First-principles data

When a pair made of an Al dopant on a Zr site and a Cl dopant on an O site in baddeleyite (ZrO₂) (charge -1, spin 1/2, on the O site with 3 Zr at a mean 2.09 Å, about C1 symmetry, nucleus: Zr with 7 O at 2.03 to 2.33 Å, 3.96 Å from the atom with the most spin) is calculated with PBEsol on HSE06 geometries (remark: hardly checked against measurements for such a metal; the orbital term is left out, and may be large; the isotropic part lacks core polarization), the axial ⁹¹Zr hyperfine coupling b (A∥ = a + 2b) is 1.21 MHz. We ran PBEsol on HSE06 geometries on Al on Hf's site next to Si on Hf's site in HfZrO4 (Pc) (polar orthorhombic phase, Hf and Zr in alternate (001) planes, charge 0, spin 1/2, about C1 symmetry, nucleus: Zr with 7 O at 2.02 to 2.37 Å, 2.15 Å from the atom with the most spin) (remark: a lower, rearranged state exists; the isotropic part lacks core polarization) and found that its axial ⁹¹Zr hyperfine coupling b (A∥ = a + 2b) is -0.69 MHz.